Simulation summary

transition-state theory on rev-vdW-DF2//r2SCAN+rVV10 predicts that the reaction MoOCl4 → MoOCl3* + Cl* (opening one of the surface's Si-O bonds) on a-SiO2 (4.1 Si-CH3/nm²) (1.45 nm² cell, gas at 10 Pa) (remark: this method missed its lab check on sticking probabilities; a higher saddle may lie on the way; may include the release of crowding strain; one patch of a glass that a learned potential made; the product can fall back, so it assumes a further step that takes 1 s; the slab may have a lower form; with estimated vibrations) has a log10(r_net / s⁻¹) per site at 150 °C, competing reactions neglected of -20.1, a log10(r_net / s⁻¹) per site at 250 °C, competing reactions neglected of -18.8, a log10(r_net / s⁻¹) per site at 350 °C, competing reactions neglected of -17.9 and a log10(r_net / s⁻¹) per site at 450 °C, competing reactions neglected of -17.2.

transition-state theory on rev-vdW-DF2//r2SCAN+rVV10 predicts that the reaction GaCl3 → GaCl2* + Cl* at a full inhibitor layer of butanethiol (bound by BuSH → C4H9S* + ½ H2; 5.9 per nm²), less one molecule per cell, on bare Mo(110) (1.54 nm² cell, gas at 10 Pa) (remark: not checked against measurements; from a constrained structure, not a true saddle; other bonds change too; the inhibitors move aside, over an unknown barrier; the top may be a constrained point on the way into the layer; with estimated vibrations) has a log10(r_net / s⁻¹) per site at 150 °C, competing reactions neglected of 4.3, a log10(r_net / s⁻¹) per site at 250 °C, competing reactions neglected of 4.2 and a log10(r_net / s⁻¹) per site at 350 °C, competing reactions neglected of 4.1.